crystal, symmetry, system, functional, remark, result
amorphous In-Zn-O with In:Zn = 1:2, -, "Zn atom (bonded to 5 O; to 4 O without the defect; 3.44 Å from the defect) at interstitial H (charge -1; as a hydroxyl; nearest metals Zn at 2.4 Å, In at 2.5 Å, Zn at 2.6 Å, In at 2.7 Å and Zn at 2.7 Å)", r2SCAN, "not checked against measurements; a learned potential made the glass; it may ionize in a larger cell; metals trap two of the electrons, and in HSE06 such forms are almost never as stable as charge +1; without the cell's charged background, about 0.2 eV higher per unit of positive charge; with the core hole its sign may differ", "initial-state contribution to the Zn 1s binding energy shift from the average over Zn atoms in the defect-free film -0.58 eV; Zn 1s BE shift (initial state only, same atom, defective minus pristine) -0.40 eV"
zircon-type ZrSiO₄, -, Au substituting for Zr (Au_{Zr}), HSE06, -, full width at half maximum of the emission band at room temperature for electron capture at charge -1 0.80 eV
N on Si's site with added H near the interface of SiO2 on Si0.75Ge0.25(001) strained to Si, -, 3.8 Å into the Si0.75Ge0.25 from interface 1, TASK, one site in one model; shallow levels aren't counted; the passivant doesn't stay bonded at the defect, sole stable charge state within the Si₀.₇₅Ge₀.₂₅ band gap 0.00 e
dissociation of adsorbed CH₃CH₂CH₂CH₃ into adsorbed CH₃CH₂CH₂CH₂ and H on the Co/Si-terminated CoSi₂(110) surface, -, -, RPBE//rev-vdW-DF2, "the reactant is unbound in this method, so this means little", activation energy from the adsorbed reactant 1.16 eV
pristine (0001) facet of β-phase Si₃N₄, -, "surface Si atom (bonded to 4 N; 0.3 Å below the adsorbate-free surface's top heavy atom) beside reacted MoF6 (split into F3Mo (on N) and 3 × F (on Si)), surface concentration Γ = 0.67 nm⁻²", r2SCAN on r2SCAN+rVV10 geometries, "the surface is metastable, as it has a lower form; other products may be lower", "Bader charge on Si in the ground state 3.06 e; final-state partial charge on Si from Bader analysis, including the charge of the core hole 3.00 e"
(111) facet of CaF₂, -, "reaction Ca(CO)* + CO(g) → Ca(CO)2* at a top Ca atom (originally bonded to 7 F), surface unit cell of 1.52 nm²", rev-vdW-DF2//r2SCAN+rVV10, not checked against measurements; a state may be metastable, reaction energy ΔE for taking up the ligand 2.59 eV
the aqueous cleavage of the Ga-O bond of GaCl2(H2O)-OGa(OH)2(H2O) (a cluster model of Ga2O3) by water, -, "3 further explicit waters, in pure water, hydrolysis", PBE0-D3(BJ)/SMD//B3LYP-D4, "this method missed its lab check; includes the metal's uptake of water; the metal may hold too few waters; forms with a further bridge, which can be much lower, were left out", "free energy of the pre-reaction complex with respect to the isolated reactants at 25 °C -13.5 kJ/mol; transition-state Gibbs energy with respect to the separated reactants (Ga–O scission, 25 °C) 21.3 kJ/mol; ΔG_PC relative to isolated reactants (T = 25 °C) -9.3 kJ/mol"
amorphous Ga-Zn-O with Ga:Zn = 5:1, -, "Ga atom (bonded to 5 O at 1.87 to 1.97 Å), quenched structure 6, no defects", LAK on r2SCAN geometries, such values missed their lab check; a learned potential made the glass, ⁷¹Ga NMR quadrupolar coupling parameter C_Q 12.2 MHz
zincblende CdTe, "F4̄3m, cubic", "diffusion of interstitial B, path: the lowest for long-range travel, charge +3", DD-r2SCAN, not checked against measurements, "diffusion barrier 1.13 eV; ΔV_m (> 0 if the migration barrier rises under compression) -20.1 Å³; biaxial strain sensitivity of the activation energy for migration, (001) plane, tension positive, signed minimum over orientations 26 meV/%; dE_m/dε for in-plane biaxial strain, (001) plane (ε > 0 in tension, max. over orientations) 39 meV/%; lower limit over orientations of the slope of hopping barrier versus tensile strain, uniaxial loading along [110] -13 meV/%; upper limit over orientations of the slope of hopping barrier versus tensile strain, uniaxial loading along [110] 39 meV/%"
pristine anatase TiO₂(101), -, "C atom (bonded to O and Co; one of 2 alike) of intact adsorbed CoCp(CO)2, surface concentration Γ = 0.86 nm⁻²", r2SCAN ΔSCF on r2SCAN+rVV10 geometries, "not checked against measurements; less sure, as electrons probably drifted into a level that the hole pulls down", core-level C 1s binding-energy shift (relative to C bonded to O and Co in gaseous CoCp(CO)2) -0.12 eV; final-state (screening) part of the C 1s shift (relative to C bonded to O and Co in gaseous CoCp(CO)2) -0.98 eV
monoclinic HfO₂(001)/amorphous SiO₂ stack, -, O atom (bonded to 3 Hf at 2.02 to 2.22 Å; 2.2 Å from the defect's centre; 3.1 Å into the monoclinic HfO2 from the interface) at an O vacancy (charge +2; 2.5 Å into the monoclinic HfO2 from the interface) in a stack, r2SCAN ΔSCF on HSE06 geometries, atoms' shifts narrowly missed their lab check; one small model of the interface, O 1s CLS vs. the average BE in the defect-free m-HfO₂ interior 0.67 eV
rutile GeO₂, "P4₂/mnm, tetragonal", "Ge vacancy (V_{Ge}), spin magnetic moments of 2 and 1 μB in charge states -2 and -3, respectively", HSE06, such energies were too low in their lab check, "vertical transition energy for radiative electron capture, initial charge state -2 0.55 eV; vertical optical transition energy for electron ionization at q = -3 3.02 eV; vertical emission energy for radiative hole capture at charge state -3 0.75 eV; Franck-Condon photoionization energy for hole release from charge -2 3.22 eV"
reaction AlCl₂F* → AlCl₂* + F* on Al/Ir-terminated IrAl(110) precovered with 11.7 F per nm², -, 1.02 nm² surface supercell, harmonic transition-state theory on optB88-vdW//rev-vdW-DF2, "the same calculation in rev-vdW-DF2 missed its lab check on clean surfaces' barriers; the surface itself rearranges; an adsorbed state may be short-lived; the layer has a lower arrangement that the search missed; the layer rearranges into a higher form than its reference, and a lower one may exist; may include a further rebuilding of the surface; only an estimate, as no saddle converged; may be too fast, as any rise to the separated fragments isn't counted", log10(k_f/s⁻¹) at 200 °C -3.1; log10(k_f/s⁻¹) at 300 °C -0.2; log10(k_f/s⁻¹) at 400 °C 1.8
slab of Si₀.₅Ge₀.₅(100)-(2×1) with each dimer atom capped by a single H and HF subsequently added at an areal density of 3.3 nm⁻², -, "recoil ejection of SiHF from the surface, single trajectory, recoil energy 5.479 eV, whole SiHF group kicked along the outward surface normal, 2 Si–Ge bonds to the surface, group's Si atom 3.13 Å below the topmost atom, 1.22 nm² cell, 0 K", r2SCAN molecular dynamics, -, spin magnetic moment within the atom-centered spheres of the SiHF at 11.8 fs into the trajectory 0.00 μB; spin magnetic moment within the atom-centered spheres of the SiHF at 23.8 fs into the trajectory 0.00 μB; spin magnetic moment within the atom-centered spheres of the SiHF at 40.3 fs into the trajectory 0.00 μB; spin magnetic moment within the atom-centered spheres of the SiHF at 65.8 fs into the trajectory 0.18 μB; spin magnetic moment within the atom-centered spheres of the SiHF at 106.3 fs into the trajectory 0.00 μB; spin magnetic moment within the atom-centered spheres of the SiHF at 154.28 fs into the trajectory 0.00 μB
"TiBr₄ on CH₃-covered, Al-terminated Al₃Ti(110) (CH₃ coverage 7.1 nm⁻²)", -, 1.4 nm² surface supercell, r2SCAN+rVV10//rev-vdW-DF2, the same calculation in rev-vdW-DF2 missed its lab check on clean surfaces; an adsorbed state may be short-lived; the layer has a lower arrangement that the search missed; the search may have missed a lower arrangement of the layer; the layer is metastable, adsorption energy (negative values indicate binding) -0.45 eV
wurtzite ZnO, P63mc, "F on O's site next to Na on Zn's site, charge 0, Cs symmetry, local vibrational mode: the highest of 2, shared by the defect's F and Na, in a phonon gap", RPBE at r2SCAN's lattice, "its lab check passed, but had no case like this", harmonic vibrational frequency 343 cm-1
clean Ni(111), -, "reaction AlMe3 → AlMe2* + Me* (dissociative adsorption), surface cell area 0.83 nm²", rev-vdW-DF2//r2SCAN+rVV10, r2SCAN+rVV10 missed its lab check on barriers; a lower path may exist, "surface reaction barrier from the adsorbed reactant, E_act 0.01 eV; transition-state energy relative to the separated reactants -1.43 eV; reverse reaction barrier 0.37 eV"
"Sr-substituted, oxygen-deficient TiO₂ (α-PbO₂ type, 1 Ti replaced and 1 O removed per 12 f.u.)", -, "energetically preferred among sampled configurations, mechanically free", PBEsol, the same calculation in r2SCAN+rVV10 missed its lab check; the rutile cell is probably only metastable; the rutile cell is partly reconstructed; the rutile cell can't hold a distortion that may lower it; the α-PbO2-type cell is partly reconstructed; these methods wrongly put other TiO2 phases below rutile; the α-PbO2-type cell's phonons weren't tested, E_rel (rutile reference) -21.3 meV per formula unit
YAG (Al₅Y₃O₁₂), "Ia3̄d, cubic", Ir substituting for Y (Ir_{Y}), HSE06, -, lowest thermodynamically stable charge state -2 e
amorphous Ta2O5 between TiN(001) electrodes with 5.2 more O per nm², -, N atom (bonded to 6 Ti at 2.08 to 2.30 Å; 2.9 Å from the defect's centre; 2.1 Å into the electrode from the electrode's outer plane) at an N vacancy (in the electrode's outer plane) in a stack, LAK ΔSCF on r2SCAN geometries, atoms' shifts narrowly missed their lab check; one small model of the interface, N 1s core-level shift relative to the same atom in the defect-free structure 0.22 eV
Ni adatom on bare ZrN(100), -, -, RPBE, the same calculation in r2SCAN+rVV10 missed its lab check on metal adatoms; the program warned about an electronic state, atomic adsorption energy with respect to the isolated atom (negative means binding) -2.761 eV
an extra Ga atom in hydrogenated amorphous silicon carbonitride (SiCN:H) with 21% H, -, "charge +3, Fermi level at mid-gap, mean over cells' lowest sites", PBEsol on r2SCAN geometries, not checked against measurements; the glass is a bond-switching model; the guest binds to a flaw of the glass in some cells; the glass settled further in some cells, solution energy with bulk gallium as the reference state 3.38 eV; solution energy relative to a free Ga atom 0.32 eV
otherwise H-covered Si(110), -, "band of the bend of SiH bonded to Ge and two Si (2 modes per cell) at the reacting site after the step SiH2Cl2(g) → SiH2Cl* + Cl* (at two bonded surface atoms (bare Si and bare Ge)), 1.3 nm² cell", r2SCAN+rVV10, not checked against measurements; the product may have lower forms, infrared band strength per cell for out-of-plane polarisation 1.9 km/mol
"In-Ga-Zn oxide (amorphous, 2:1:3 metal atomic ratio)", -, "O atom (bonded to 2 Ga and 2 Zn; 2.73 Å from the defect) at interstitial H (charge +1; as a hydroxyl; nearest metals Ga at 2.2 Å, Zn at 2.4 Å, Zn at 2.6 Å, Ga at 2.9 Å and In at 2.9 Å)", HSE06 on r2SCAN geometries, such values missed their lab check; a learned potential made the glass, oxygen-17 quadrupolar coupling C_Q -3.00 MHz
w-AlN, -, "Zr substituting for Al neighboring the Al vacancy (Zr_{Al}–V_{Al}), charge +1, spin 3/2, about Cs symmetry, nucleus: Al with 4 N at 1.88 to 1.89 Å, 1.89 Å from the atom with the most spin, mean of 2 alike", PBEsol on HSE06 geometries, the ground state is unsure, ²⁷Al nuclear quadrupole coupling constant (NQCC) 3.64 MHz; spin-up minus spin-down electron count in the atom's Voronoi cell 0.005 electrons
Mo2C, Pbcn, "cleavage on the (100) plane, ζ-Fe2N-type structure, axes a < c < b, a cut that shares one atomic plane's atoms between the two sides, with C outermost on both sides", r2SCAN+rVV10 on r2SCAN geometries, not checked against measurements, work of cleavage into two relaxed (1×1) surfaces 6.91 J m-2
zincblende AlAs, -, "O substituting for As (O_{As}), spin magnetic moments of 0 and 1 μB in charge states +1 and 0, respectively", HISS, such values missed their lab check, "relaxation energy in charge state +1, from the equilibrium geometry of charge state 0 0.60 eV; electron–phonon coupling strength (Huang–Rhys factor) in charge state +1, from the geometry of charge state 0 25; effective mode energy in charge state +1, one-dimensional +1/0 configuration coordinate 24 meV; relaxation energy in charge state 0, from the equilibrium geometry of charge state +1 0.41 eV; electron–phonon coupling strength (Huang–Rhys factor) in charge state 0, from the geometry of charge state +1 16; effective mode energy in charge state 0, one-dimensional +1/0 configuration coordinate 25 meV"
amorphous In-Ga-Zn oxide (In:Ga:Zn = 1:4:1), -, "Ga atom (neighbours O at 1.82, 1.86, 1.87 and 1.91 Å; nearest metal In at 3.16 Å; 2.28 Å from the defect) at an O vacancy (charge +2; the missing O was bonded to 2 Ga and 1 Zn; nearest metals Zn at 2.0 Å, Ga at 2.3 Å, Ga at 2.6 Å, In at 3.0 Å and Ga at 3.7 Å)", r2SCAN ΔSCF, "not checked against measurements; a learned potential made the glass; includes a lasting rearrangement of the glass; without the cell's charged background, about 0.2 eV higher per unit of positive charge", Ga 2p core-level binding energy shift relative to the Ga average in the defect-free film -0.33 eV
bare (110) surface of GaSb, -, "etch step *SbH2 + *SbH → *Sb + SbH3(g) (SbH3 forming from SbH2 and a neighbouring SbH; once the site has reacted with 3 HBr), 1.58 nm² supercell", r2SCAN+rVV10, the path doesn't form the gaseous product, change in the slab's outward dipole per simulation cell on going from the unreacted surface to the saddle point -0.09 e Å
the reaction ZrCp2Cl* → ZrCp2* + Cl* on Si-terminated ZrSi2(021) (axes c < a < b), -, -, harmonic transition-state theory on rev-vdW-DF2, this method missed its lab check on barriers, log10(k_f/s⁻¹) at 200 °C 5.2; log10(k_f/s⁻¹) at 300 °C 6.5; log10(k_f/s⁻¹) at 400 °C 7.5; base-10 logarithm of the per-site reverse rate constant in s⁻¹ at 300 °C and unit coverages 2.9
TiRu, "Pm3̄m, cubic", "vacancy-mediated Li diffusion, substitutional on the Ti site, paired with a Ti vacancy, chemical potentials limited by the elemental phases or spontaneous vacancy formation, competing compounds neglected", optB86b-vdW on r2SCAN geometries, the same calculation in r2SCAN missed its lab check; may not be converged with the cell's size; an upper bound; diffusion in real samples may be far faster, diffusion activation energy at the equilibrium vacancy concentration under Ru-rich conditions 5.04 eV; diffusion activation energy at the equilibrium vacancy concentration under Ti-rich conditions 6.57 eV
Si–N bond-breaking reaction between H₃PO₄ and SiF₃-NHSiH₃ (silicon nitride in the cluster approximation) under aqueous conditions, -, "4 extra explicit H2O, [etchant] = 1 M, associative pathway", LC-ωPBE-D3(BJ)/SMD//B3LYP-D4, this method missed its lab check, ΔG of TS1 for Si-O bond formation at 25 °C with respect to the separate reactants 22.9 kJ/mol; Gibbs energy change from the separated reactants to the first intermediate (adduct) at 25 °C -5.3 kJ/mol; Gibbs energy ΔG of transition state 2 (transfer of hydrogen) relative to the infinitely separated reactants at 25 °C 12.9 kJ/mol; Gibbs free energy of the second intermediate (adduct) relative to the separated reactants at 25 °C -12.7 kJ/mol; free energy of the Si–O bond-forming transition state TS3 relative to the isolated reactants at 25 °C 6.8 kJ/mol; Gibbs free energy of the third intermediate (adduct) relative to the separated reactants at 25 °C -46.3 kJ/mol